Simulation summary

r²SCAN+rVV10 predicts that I4/mcm Ta5Si3(110) on I4/mmm TiGa3(101) has a W_sep of 4.36 J/m^2, a minimum distance across the interface d_min of 2.46 Å and an interfacial contact potential of -0.217 eV. r²SCAN+rVV10 predicts that Im-3m W(110) on F-43m BeS(110) (remark: this method failed a lab check: work of separation) has a W_sep of 1.88 J/m^2.